Q: What does PBE+D3(BJ) give for Al2GaB3N3P3 (P-62m, No. 189)?
A: The density is 2.809 g/cm³, the mean distance to the nearest neighbour is 1.826 Å, the lattice constant a is 5.493 Å, the lattice constant c is 6.584 Å, the mean distance from Al to its 3 nearest neighbours is 1.812 Å and the mean distance from Ga to its 3 nearest neighbours is 1.869 Å.

Task: estimate the r2SCAN+D3(BJ)-ATM result for the A-La2O3 (0001) surface (slab thickness = 12.4 Å).
Answer: surface energy 0.94 J/m²